Computed values

Task: estimate the harmonic transition-state theory on r2SCAN+rVV10//rev-vdW-DF2 result for the reaction Al(hfac)(CH3)2* → Al(CH3)2* + hfac* on Al/Cu-terminated θ-CuAl2(101) (hfac: hexafluoroacetylacetonate) (remark: the same calculation in rev-vdW-DF2 missed its lab check on barriers; the surface itself rearranges; no saddle, and the path may rise further).
Answer: log10 of the backward rate constant in s⁻¹ (300 °C, per site at unit coverages) 11.0

Task: estimate the r2SCAN with HSE06 band edges result for a Cd atom occupying an In lattice site in InN (indium nitride) (at chemical potentials of 0 eV (Cd) and 0 eV (In) with respect to the elemental reference phases) (remark: an unsure finite-size correction; not checked against measurements).
Answer: formation energy with Fermi level at valence band top (charge -1) 3.05 eV

Q: What does r2SCAN give for the Hf–H complex (Hf_Al–H_i) in theta-Al2O3 (charge 0, Cs symmetry, atom: the defect's H, with 2 Al, 1 Hf and 4 O as neighbours)?
A: The single-atom (Einstein) wavenumber (stiffest axis, with all other atoms held) is 1674 cm-1, the single-atom (Einstein) wavenumber (middle axis, with all other atoms held) is 1445 cm-1 and the single-atom (Einstein) wavenumber (softest axis, with all other atoms held) is 1335 cm-1.

Q: What does PBEsol give for Be on Ta's site in rock-salt TaC (space group Fm-3m) (remark: not checked against measurements)?
A: The change in formation energy at a hydrostatic volume change of -1.5% is -108 meV, the change in formation energy at a hydrostatic volume change of +1.5% is 91 meV, the change in formation energy at -2% biaxial strain in the (001) plane is -346 meV, the change in formation energy at +2% biaxial strain in the (001) plane is 127 meV, the change in formation energy at -1% strain under uniaxial stress along [100] is -62 meV and the change in formation energy at +1% strain under uniaxial stress along [100] is 34 meV.

Q: What does PBEsol give for Cu diffusing along the Σ11 (113)[1-10] STGB of fcc Rh (remark: the same calculation in r2SCAN missed its lab check)?
A: The segregation energy from its most stable site in bulk Rh (negative if bound) is -0.15 eV.

Q: What does HSE06 ΔSCF on r2SCAN+rVV10 geometries give for a C atom (bonded to 3 H and N; one of 4 alike) of intact adsorbed SiMe2(NMe2)2 on a-HfO2 (6.7 F/nm²) (coverage 0.84 × 10¹⁴ cm⁻²) (remark: not checked against measurements; one small patch, and a learned potential made the glass; the surface is metastable, as it has a lower form)?
A: The core-level C 1s binding-energy shift (relative to C bonded to 3 H and N in gaseous SiMe2(NMe2)2) is 0.72 eV.

Q: What does transition-state theory with Eckart tunneling on PBE0-D3(BJ)//ωB97X-D3(BJ) give for the gas-phase reaction Sn(CH3)3F + HF → Sn(CH3)2F2 + CH4 (remark: the same calculation in ωB97M-V missed its lab check on rates)?
A: The log10 of the rate constant in cm³ molecule⁻¹ s⁻¹ (100 °C, high-pressure limit) is -22.4, the log10 of the rate constant in cm³ molecule⁻¹ s⁻¹ (200 °C, high-pressure limit) is -20.5, the log10 of the rate constant in cm³ molecule⁻¹ s⁻¹ (300 °C, high-pressure limit) is -19.2 and the log10 of the rate constant in cm³ molecule⁻¹ s⁻¹ (400 °C, high-pressure limit) is -18.2.

Q: What does r2SCAN give for polar orthorhombic (Pca21) Hf0.5Zr0.5O2 with Al on 6.25% of the cation sites and H on 3.12% of the anion sites (mechanically free, single Hf15Zr15Al2O62H2 SQS, monodomain, long axis as 1, polarization as 3, sign of P taken from the fluorite reference) (remark: not checked against measurements)?
A: The elastic constant C44 is 84 GPa, the elastic constant C55 is 70 GPa and the elastic constant C66 is 109 GPa.